[r2SCAN on HSE06 geometries] monoclinic hafnium oxide (P2_1/c, monoclinic), titanium–aluminum defect pair (TiHf–AlHf), charge 0, spin 1/2, about C1 symmetry, nucleus: Ti with 7 O at 1.89 to 2.31 Å, part of the defect, 2.24 Å from the atom with the most spin (remark: a lower, rearranged state exists): net unpaired spin inside the atomic Voronoi polyhedron = -0.023 electrons
[PBEsol on HSE06 geometries] 4H-silicon carbide (P6_3mc, hexagonal), sulfur–sulfur defect pair (SC–SC), 4H polytype, charge +1, spin 1/2, on the hexagonal site of C and the quasi-cubic site of C, about Cs symmetry, nucleus: Si with 4 C at 1.88 to 1.89 Å, 2.73 Å from the atom with the most spin, mean of 2 alike: net unpaired spin inside the atomic Voronoi polyhedron = 0.045 electrons